Calculated properties

amorphous InGaZnO4 of low density (5.24 g/cm³), Ga atom (with a share of the trapped electrons; neighbours O at 1.84, 1.84 and 2.00 Å; nearest metal Ga at 2.42 Å; 3.32 Å from the defect) at interstitial H (charge -1; as a hydroxyl; nearest metals Zn at 2.5 Å, Ga at 2.7 Å, In at 2.9 Å, Ga at 3.3 Å and Ga at 3.6 Å) by r²SCAN (remark: a learned potential made the glass; metals trap two of the electrons, and in HSE06 such forms are almost never as stable as charge +1; includes a lasting rearrangement of the glass) → additional s electron count in the atom's sphere compared with its defect-free value 0.09